Simulation summary

## bare monoclinic HfO2(-111), Cl atom (in Cl3Si; bonded to Si) of the adsorbed product of the step SiCl3* → SiCl2* + Cl* (earlier: Si2Cl6 dissociates at its bond to SiCl3; SiCl3 = trichlorosilyl), coverage 0.76 per nm²
PBEsol ΔSCF on r2SCAN+rVV10 geometries results
remark: its lab check passed, but had no case like this; the product may have lower forms
Cl 2p3/2 binding energy (referenced to the vacuum level of the adsorbate-free surface, calibrated to one measured line): 204.29 eV

## monoclinic ZrO2 (P21/c), N on O's site next to Ta on Zr's site, in its lowest form at each charge
DD-r2SCAN results
remark: its two charges lie on unlike sites or axes; not checked against measurements
acceptor level (0/-) above E$_v$: 5.38 eV
dε(0/-1)/dP, referenced to the VBM: 26 meV/GPa
pressure coefficient of the energy separation from the (0/-1) level up to the CBM: -24 meV/GPa

## Ru(cod)(CO)3 adsorbed on Ru(0001) precovered with 7.5 NH per nm², 1.59 nm² cell, cod: 1,5-cyclooctadiene
optB88-vdW//rev-vdW-DF2 results
remark: the same calculation in rev-vdW-DF2 missed its lab check on clean surfaces; it may split as it lands; a ligand is bound by another atom than usual; the layer has a lower arrangement that the search missed
adsorption energy difference from the bare surface (positive if weaker): 0.98 eV

## iridium (#225), cleavage through a sheet of Ta on Ir sites in the (111) plane, tantalum sheet concentration 3.91/nm², equivalent to 1 in every 4 primitive planar cells, neutral supercell, split at an interlayer distance of 2.22 Å
PBEsol on rescaled r2SCAN geometries results
remark: not checked against measurements
rigid ΔW$_{sep}$ per Ta atom (doped minus pure crystal): 0.44 eV
rigid-block cohesive strength estimated at the separation of maximum traction in r2SCAN: 45.2 GPa
relative change in cohesive strength vs. the pure crystal (estimated at the r2SCAN peak-stress separation): 1.1 %

## amorphous In-Zn mixed oxide with a molar In-to-Zn ratio of 2:1, O atom (bonded to 3 In; 2.64 Å from the defect) at an O vacancy holding two H (charge 0; as two H on metals; the missing O was bonded to 4 In; nearest metals In at 1.7 Å, In at 2.4 Å, In at 2.4 Å, In at 2.8 Å and Zn at 3.7 Å)
LAK on r2SCAN geometries results
remark: such values missed their lab check; a learned potential made the glass; includes a lasting rearrangement of the glass
C_Q (e²qQ/h) of ¹⁷O: 4.11 MHz

## reaction HfCp2* → Hf(Cp)* + (Cp)* on Hf/N-terminated HfN(100)
rev-vdW-DF2 results
remark: DFT didn't follow the whole path
breaking Hf-C bond distance at the TS: 2.45 Å
magnitude of the TS imaginary frequency with the slab atoms held fixed: 65 cm-1
transition-state net Bader charge of the adsorbate: -0.18 e
ZPE correction to the forward barrier: -0.08 eV

## Si(100)-(2×1):H with one H bonded to each Si of every dimer, band of the symmetric C-H stretch of CH3 bonded to O (2 modes per cell) at the reacting site after the step Si-H* + SiPh(OMe)3 → Si-SiPh(OMe)2* + MeOH, cell area 1.2 nm²
PBEsol results
remark: the product may have lower forms
average interatomic distance in the bonds that stretch: 1.108 Å

## H-covered 3C-SiC(001)-2×1, reaction NH2(g) + H* → NH3(g) (abstraction by a radical) at a surface Si atom, 1.52 nm² cell
rev-vdW-DF2//r2SCAN+rVV10 results
remark: r2SCAN+rVV10 missed its lab check on barriers; a higher saddle may lie on the way; an electron probably moves on adsorption; other bonds change too; the surface has already gained unpaired spins
E$_a$ from the adsorbed state: 1.76 eV

## Q³ α-cristobalite SiO$_2$(101) surface (4.9 SiOH nm⁻²), loss peak (mostly the O-H stretch of weakly hydrogen-bonded OH bonded to Si; the lower in wavenumber of 2 such) in the infrared difference spectrum (after less before, reacting groups only, field normal to the surface, 20 cm-1 line width) of the step O-H* + SiMe3(NEt2) → O-SiMe2(NEt2)* + CH4, cell area 1.6 nm²
r2SCAN+rVV10 results
remark: not checked against measurements; the product may have lower forms
IR band strength lost per cell, taken as that of one line with the same peak amplitude: 34 km/mol

## amorphous Ga$_2$O$_3$, O atom (bonded to 3 Ga at 1.83 to 1.89 Å), quenched sample no. 7, free of defects
HSE06 on r2SCAN geometries results
remark: such values missed their lab check; a learned potential made the glass
C_Q (e²qQ/h) of ¹⁷O: 5.02 MHz

## a-InGaZnO$_4$ cooled at a rate of 3 × 10¹² K/s, H atom (neighbours In at 1.79 Å (which has 3 O), Ga at 1.95 Å (4 O); nearest O at 2.27 and 2.58 Å) at an O vacancy with one H 2.9 Å away (charge -1; as H on metal; the missing O was bonded to 3 In; the metals nearest to the vacant site are In at 1.9 Å, In at 1.9 Å, In at 2.0 Å, Zn at 2.9 Å and Ga at 3.5 Å)
HSE06 on r2SCAN geometries results
remark: such values missed their lab check, which had only other elements; a learned potential made the glass; metals trap two of the electrons, and in HSE06 such forms are almost never as stable as charge +1; includes a lasting rearrangement of the glass
quadrupolar coupling C_Q(²H): 0.052 MHz
quadrupolar asymmetry parameter η$_Q$: 0.36

## H-decorated V_O near the interface between the (100) face of orthorhombic Hf$_{0.5}$Zr$_{0.5}$O$_2$ and amorphous SiO$_2$, in orthorhombic Hf$_{0.5}$Zr$_{0.5}$O$_2$, 3.0 Å from interface 1
r2SCAN results
remark: one site in one model; a nearby site is lower; a lower state of another sort isn't counted; the passivant doesn't stay bonded at the defect; its depth differs with its charge; not checked against measurements
binding energy (positive if bound) relative to interstitial H 6.2 Å into the orthorhombic Hf0.5Zr0.5O2 (Fermi level at the VBM of orthorhombic Hf0.5Zr0.5O2): 0.36 eV

## amorphous multicomponent oxide with In, Ga and Zn cations in a mole ratio of 2:3:1, O atom (bonded to 2 In, 1 Ga and 1 Zn at 1.95 to 2.34 Å), quenched sample no. 7, free of defects
r2SCAN results
remark: such values missed their lab check; a learned potential made the glass
C_Q (e²qQ/h) of ¹⁷O: 2.81 MHz
quadrupolar asymmetry parameter η$_Q$: 0.62

## amorphous HfOF$_2$, reaction Hf* + 4 F* + HNMe2(g) → Hf vacancy + HfF3(NMe2)(g) + HF(g) at a top Hf atom (originally bonded to 6 F), 1.39 nm² surface cell
r2SCAN+rVV10 results
remark: this method missed its lab check on which materials etch; one site of one small amorphous model
energy change of the overall reaction per etched atom: 4.05 eV

## amorphous In-Ga mixed oxide with a molar In-to-Ga ratio of 1:1, O atom (bonded to 2 In and 1 Ga; 3.12 Å from the defect) at an O vacancy (charge 0; the missing O was bonded to 1 In and 2 Ga; nearest metals Ga at 1.5 Å, In at 1.6 Å, Ga at 2.6 Å, Ga at 3.3 Å and In at 3.4 Å)
HSE06 on r2SCAN geometries results
remark: such values missed their lab check; a learned potential made the glass
C_Q (e²qQ/h) of ¹⁷O: 5.15 MHz

## aqueous-phase silicon–nitrogen bond scission by two HF in silicon nitride modeled as the Si(OH)F$_2$-NHSiH$_3$ cluster, with 3 extra water molecules treated explicitly, 1 mol L⁻¹ preassembled etchant, via an associative pathway
ωB97M-V/C-PCM//B3LYP-D4 results
remark: this method missed its lab check; ωB97M-V's Si-N barriers are far below those from measured etch rates
overall free-energy barrier ΔG‡ (25 °C, largest climb from the reactants or any earlier minimum): 49.9 kJ/mol
log10 of the pseudo-first-order Eyring rate constant per bond in s⁻¹ at 25 °C and 1 mol/L preassociated etchant: 4.1

## beryllium-doped cubic BN (space group F-43m), 6.25% B-site substitution, 5.3×10²¹ cm⁻³, neutral dopants arranged periodically, fixed undoped r2SCAN cell, without spin-orbit interaction
r2SCAN results
remark: not checked against measurements
band velocity at the Fermi surface normalized to the undoped band's (corrected for the dopant array's band folding): 0.93
spectral weight of the unfolded band at the Fermi surface: 84 %
fraction of the band's weight on beryllium at the Fermi surface: 3.9 %
pre-doping band weight on the replaced atom at E$_F$: 1.1 %

## Si vacancy near the interface of SiO$_2$ on the (1$\bar{1}$00) face of 4H-SiC, in 4H-SiC, 1.9 Å from interface 1, site coordinated by 4 C
HSE06 results
remark: one site in one model; the defect moves or rebonds away from this site; a broken-symmetry spin state; this method missed its lab check
thermodynamic charge-state transition energy (0/-2) measured from the valence band top of 4H-SiC: 2.54 eV
thermodynamic charge-transition level ε(0/-2) below the conduction-band minimum of 4H-SiC: 0.59 eV
(0/-2) charge transition level above the a-SiO$_2$ VBM: 4.69 eV
energy from the 0/-2 transition level up to the amorphous SiO$_2$ CBM: 2.78 eV

## decomposition of adsorbed RuO(OH) to adsorbed RuO and adsorbed OH on Al/Ru-terminated RuAl(110)
r2SCAN+rVV10//rev-vdW-DF2 results
remark: the same calculation in rev-vdW-DF2 missed its lab check; the slab's lower magnetic state isn't used
energy barrier for the surface reaction from the adsorbed initial state: 0.55 eV

## amorphous Ga-Zn mixed oxide with a molar Ga-to-Zn ratio of 1:1, O atom (bonded to 1 Ga and 2 Zn at 1.81 to 1.96 Å), quenched sample no. 3, free of defects
r2SCAN results
remark: such values missed their lab check; a learned potential made the glass
C_Q (e²qQ/h) of ¹⁷O: 4.98 MHz
quadrupolar asymmetry parameter η$_Q$: 0.47

## isolated Co adatom on Rh(111) covered with 0.25 ML of C
PBEsol results
remark: the added element's arrangement is assumed
nearest-neighbor C distance at the saddle point of the minimum-barrier hop: 1.73 Å
height above the topmost atom of the clean surface at the saddle point of the lowest-barrier hop: 1.09 Å
QTAIM (Bader) charge at the saddle point of the lowest-barrier hop: 0.50 e
magnitude of the adatom's Hirshfeld magnetic moment (spin only) at the easiest hop's transition state: 1.41 μ_B

## amorphous In-Zn mixed oxide with a molar In-to-Zn ratio of 1:2, Zn atom (neighbours O at 1.89, 1.92, 1.99 and 2.03 Å; nearest metal Zn at 2.68 Å; 2.38 Å from the defect) at interstitial H (charge +1; as a hydroxyl; nearest metals Zn at 2.4 Å, Zn at 2.4 Å, Zn at 2.5 Å, Zn at 2.6 Å and In at 2.6 Å)
HSE06 on r2SCAN geometries results
remark: such values missed their lab check; a learned potential made the glass
⁶⁷Zn NMR quadrupolar coupling parameter C_Q: -22.7 MHz
quadrupolar asymmetry parameter η$_Q$: 0.74

## gallium(III) nitride, Li$_{\mathrm{i}}$–Fe$_{\mathrm{Ga}}$ pair, charge +1, spin 5/2, about Cs symmetry, nucleus: Ga with 4 N at 1.94 to 1.95 Å, 3.19 Å from the atom with the most spin, mean of 2 alike, the higher in isotropic coupling's size of 2 such
PBEsol on HSE06 geometries results
⁶⁹Ga quadrupolar coupling constant C$_Q$: -2.96 MHz
∫(ρ↑ − ρ↓) dV over the atom's Voronoi cell: 0.015 electrons

## amorphous multicomponent oxide with In, Ga and Zn cations in a mole ratio of 3:2:1, O atom (neighbours In at 2.06 Å (which has 6 O), In at 2.12 Å (5 O), In at 2.13 Å (6 O), In at 2.18 Å (6 O)), sample 1, generated by quenching, no defect introduced, smeared by 1 eV, energy axis anchored to the peak position measured for ZnO
r2SCAN with a full core hole results
remark: such values missed their lab check; a learned potential made the glass
O K-edge XANES onset energy at σ = 0.25 Mb: 531.79 eV
O K-edge XAS centroid (528–548 eV): 538.67 eV
position of the 1st of 3 absorption peaks at the O K edge: 533.7 eV
O K-edge NEXAFS peak energy (2nd peak out of 3): 537.3 eV
O K-edge XANES peak position (peak 3 of 3): 540.0 eV

## Nb$_4$N$_3$ (#139), point defect Ta$_{\mathrm{i}}$
optB86b-vdW on r2SCAN geometries results
remark: not checked against measurements; it pushes an atom of Nb off its site
heat of solution of Ta from bulk tantalum: 7.46 eV

## rhodium aluminide (#221), dissolved Nb, chemical potentials bounded by the elemental phases or spontaneous vacancy formation, competing compounds not considered
r2SCAN results
remark: this method missed its lab check
activation energy for Al-vacancy-mediated diffusion at equilibrium under Rh-rich conditions, referenced to the most stable site: 2.84 eV
equilibrium E$_a$ for Al-vacancy-assisted diffusion from the ground-state site, Al-rich: 5.45 eV

## diamond-cubic Ge (Fd-3m), P on Ge's site next to interstitial O, at the measured lattice, charge +1, Cs symmetry, atom: the defect's O, with 1 P and 1 Ge as neighbours
r2SCAN results
valence angle ∠(P–O–Ge): 147 deg

## gas-phase reaction Ti(CH$_3$O)$_3$F + CH$_3$OH → Ti(CH$_3$O)$_4$ + HF
PW6B95-D3(BJ)//ωB97X-D3(BJ) results
remark: the same calculation in ωB97M-V missed its lab check on activation energies; the saddle lies below the separated products
enthalpy of activation at 298 K (singlet pathway, from separated reactants): 20.9 kJ/mol

## alpha-aluminium oxide, Ga$_{\mathrm{Al}}$–C$_{\mathrm{Al}}$ pair, charge +3, spin 1, about C1 symmetry, nucleus: Ga with 5 O at 1.84 to 2.11 Å, part of the defect, 3.36 Å from the atom with the most spin
HSE06 results
⁶⁹Ga quadrupolar coupling constant C$_Q$: 28.0 MHz
electric field gradient asymmetry parameter: 0.50
∫(ρ↑ − ρ↓) dV over the atom's Voronoi cell: 0.000 electrons

## amorphous Ga-Zn oxide (Ga:Zn = 5:1), O atom (bonded to 3 Ga and 1 Zn; to 2 Ga and 1 Zn without the defect; 2.57 Å from the defect) at an O vacancy with one H 2.4 Å away (charge -1; as H on metal; the missing O was bonded to 2 Ga and 1 Zn; the metals nearest to the vacant site are Ga at 1.5 Å, Zn at 1.7 Å, Ga at 2.1 Å, Ga at 2.6 Å and Ga at 2.9 Å)
HSE06 on r2SCAN geometries results
remark: such values missed their lab check; a learned potential made the glass; metals trap two of the electrons
C_Q (e²qQ/h) of ¹⁷O: 2.16 MHz

## amorphous TiSi2O6, one HCl molecule
transition-state theory on rev-vdW-DF2 on r2SCAN+rVV10 geometries results
remark: not checked against measurements; a learned potential made the glass; may hold only below about 10^5 Pa; for the intact gas, which may also react with the glass; uncertain by an order of magnitude or more; a real film may be far more permeable; in some cells counted from a lower form of the glass
decadic logarithm of the gas permeability coefficient in mol/(m s Pa), low-concentration limit, 25 °C, median of 5 model cells: -40.8

## diamond (carbon), H$_{\mathrm{i}}$–Ge$_{\mathrm{C}}$ pair, M$_{tot}$ = 0 μ_B at q = +1, M$_{tot}$ = 1 μ_B at q = 0
r2SCAN results
remark: it has rearranged away from the named sites; the pair isn't bound at some charges; such energies were too low in their lab check
vertical PL energy, conduction band electron captured by the defect at q = +1: 3.08 eV
vertical electron photoionization energy of the defect in charge state 0: 3.60 eV
vertical transition energy for radiative hole capture, initial charge state 0: 0.76 eV
vertical hole photoionization energy of the defect in charge state +1: 1.28 eV